Computed values

CdGaAsS (space group R3m); r2SCAN+rVV10; modulus of rigidity: 30 GPa; Young's modulus: 80 GPa
Cu₂YSr₂TlO₇ (space group P4/mmm); r2SCAN meta-GGA; modulus of rigidity: 67 GPa; Young's modulus: 172 GPa
UTaC2 (space group R-3m); r2SCAN+rVV10; modulus of rigidity: 157 GPa; Young's modulus: 383 GPa
Ru₄₈W₁₅Y (space group Fmm2); r2SCAN meta-GGA; modulus of rigidity: 158 GPa; Young's modulus: 405 GPa
HgTl6 (space group R-3); r2SCAN+rVV10; modulus of rigidity: 3 GPa; Young's modulus: 10 GPa
Cu₆Pt₅ (space group R-3m); r2SCAN meta-GGA; modulus of rigidity: 80 GPa; Young's modulus: 214 GPa
Rh₈Ni (space group I4/mmm); r2SCAN meta-GGA; modulus of rigidity: 146 GPa; Young's modulus: 372 GPa
scandium tantalate (space group Pbcn); r2SCAN meta-GGA; modulus of rigidity: 112 GPa; Young's modulus: 287 GPa